DFT results

Ag randomly substituted for Ir in cubic iridium [Fm-3m, No. 225] (5.8 per 100 lattice sites) was studied in DFT-PBEsol, where its shortest Ag–Ag distance equals 2.67 Å, its shortest Ag–Ir distance equals 2.70 Å and its shortest Ir–Ir distance equals 2.63 Å.